Computed values

We ran r2SCAN on the neutral Ar interstitial (Ar_i) in Ca8SrSb6 (R-3, No. 148) (30-atom cell, from the pure elements) and found that its formation energy is 1.23 eV.
We ran PBEsol on a (110) film of Fe5CoNi4 (about 8 Å thick ({310} on the underlying tetragonal axes), with Pt for the outermost Fe) and found that its net magnetic moment is 1.57 μB per atom.
When Nb-site W (W_Nb) in FeCr3Nb2 (R-3m, No. 166) (1 in 8) is calculated with PBEsol, the substitution energy is 0.30 eV.
We ran PBEsol on MnOF2(010) (P2_1/c, No. 14) (12.3 Å film) and found that its work function is 5.93 eV.
We ran PBEsol on NbZrHf2N4(11-20) (P-6m2, No. 187) (7.7 Å film) and found that its density of states within about 0.2 eV of the Fermi level is 0.544 states/eV per atom.
We ran PBEsol on the (110) surface of AuCu4 (I4/mmm) (3.8 Å film) and found that its surface energy is 1.57 J/m². Experiment gives Cu0.8Au0.2 (alloy) a mean surface energy of 1.16 J/m² (1123 K).
When a neutral Sr-on-Sn antisite (site 3 of 3) in SrNb6Sn6 (P6/mmm) (26-atom cell, from the pure elements) is calculated with OFR2, the formation energy is 1.09 eV.
When As substituting for Bi in CsKPb2Bi2 (Cm) (1 in 12) is calculated with r2SCAN, the substitution energy is 0.05 eV.
When a neutral N vacancy (site 3 of 6) in Hf2TaNb3N6 (P3m1) (48-atom cell) is calculated with r2SCAN, the density of states within about 0.4 eV of the Fermi level is 0.272 states/eV per atom.
We ran SevenNet-0 (machine-learned potential) on a neutral Cd-on-Hg antisite (Cd_Hg) in ordered Cd0.75Hg0.25Te (Pmm2, No. 25) (32-atom cell, from the pure elements) and found that its formation energy is -0.61 eV.
We ran HISS+SOC on a thin (100)-oriented layer of NbNaK2Se4 (about 12 Å thick (on the ordered crystal's own axes)) and found that its electron affinity is 3.67 eV.
We ran SevenNet-0 (machine-learned potential) on HgAg2GeSe4(100) (I-42m, No. 121) (11.8 Å film) and found that its surface energy is 0.26 J/m².
When the (110) surface of AgBSe2 (I-42d) (6.0 Å film) is calculated with r2SCAN, the surface energy is 0.22 J/m².
When Fe3Si4(010) (C2/m, No. 12) (9.0 Å film) is calculated with HISS, the density of states within about 0.2 eV of the Fermi level is 0.181 states/eV per atom, the spin polarisation near the Fermi level is 23.81 % and the largest spin moment on one atom is 2.882 μB.
When N-site Si (Si_N) (next to 1 Mg and 3 Sc) in SnSc6MgN8 (P-42m, No. 111) (1 in 16) is calculated with MACE-MPA-0 (machine-learned potential), the substitution energy is 5.09 eV.
We ran PET-OMat-S (machine-learned potential) on Bi2CoTi4 (I4/mcm, No. 140) and found that its formation energy is -0.31 eV per atom.
When the (110) surface of Nb2WMo (F-43m) (6.8 Å film) is calculated with r2SCAN, the work function is 4.65 eV.
We ran SCAN+rVV10 on D023 MgAg3 (I4/mmm) and found that its density of states within about 0.2 eV of the Fermi level is 0.236 states/eV per atom.
We ran HSE06 on LaSe2 (Immm) and found that its calculated smallest direct gap is 2.083 eV.
When a neutral H interstitial in RbHS (Cmcm) (24-atom cell, from the pure elements) is calculated with optB88-vdW (remark: doubtful: it includes the strain energy of another functional's geometry), the formation energy is 1.58 eV.
We ran revTPSS on Cu-site Pt (Pt_Cu) in ZnCuHf4 (P4/mmm, No. 123) (1 in 4) and found that its density of states within about 0.4 eV of the Fermi level is 0.663 states/eV per atom.
When Si-site In (In_Si) in Ni2La2GeSi (P4mm, No. 99) (1 in 4) is calculated with PET-MAD-S 1.6 (machine-learned potential), the substitution energy is 0.76 eV.
We ran r2SCAN on a neutral vacant Pb site (Va_Pb) in PbZr2O2 (I4/mmm, No. 139) (25-atom cell, from the pure elements) and found that its formation energy is 1.64 eV.
We ran r²SCAN+SOC on BiAuSr2 (P4/mmm, No. 123) and found that its density of states within about 0.4 eV of the Fermi level is 0.329 states/eV per atom.